- reaction of HF(aq) with the low-k SiOCH model cluster Si(OH)F2-CH3 that cleaves the Si–C bond, associative attack at 1 molar etchant, with 3 more water molecules included explicitly: DLPNO-CCSD(T)/CBS//B3LYP-D4 plus ωB97M-V/SMD solvation (remark: this method missed its lab check; the change with temperature is unreliable) log10 of the Eyring rate per bond in s⁻¹ (80 °C, 1 mol/L of etchant) -11.7
- reaction Ir(MeCp)(cod)* → Ir(cyclo[C(CH2)CHCHCHCH])(cod)* + H* on Ir(111) precovered with 0.6 (MeCp) per nm², 1.61 nm² cell, cod: 1,5-cyclooctadiene: rev-vdW-DF2 (remark: this method missed its lab check on clean surfaces' barriers; it binds differently on the clean surface) energy of the transition state less that on the clean surface, both relative to the gas 0.26 eV
- amorphous multicomponent oxide with In, Ga and Zn cations in a mole ratio of 1:1:4, In atom (with a share of the trapped electrons; neighbours O at 2.08, 2.12, 2.17 and 2.17 Å; nearest metal Ga at 2.77 Å; 2.55 Å from the defect) at an O vacancy holding one H (charge -1; as H on metal; the missing O was bonded to 1 In and 2 Zn; nearest metals Zn at 1.9 Å, Zn at 1.9 Å, In at 2.5 Å, Zn at 3.0 Å and Ga at 3.1 Å): r2SCAN meta-GGA (remark: not checked against measurements; a learned potential made the glass; metals trap two of the electrons, and in HSE06 such forms are almost never as stable as charge +1; includes a lasting rearrangement of the glass; without the cell's charged background, about 0.2 eV higher per unit of positive charge; with the core hole its sign may differ) initial-state In 1s binding-energy shift (relative to its element's mean in the defect-free film) 0.24 eV, initial-state In 1s binding-energy shift (relative to the same atom without the defect) 0.33 eV
- LaSi2 (I41/amd), La vacancy: r²SCAN + dilute-defect thermodynamics with r²SCAN vibrations (remark: this method missed its lab check on diffusion in compounds) log10 of the equilibrium concentration per lattice site at 400 °C (stoichiometric crystal) -6.1, log10 of the equilibrium concentration per lattice site at 400 °C (0.2 at.% excess La) -13.3, log10 of the equilibrium concentration per lattice site at 400 °C (0.2 at.% excess Si) -2.5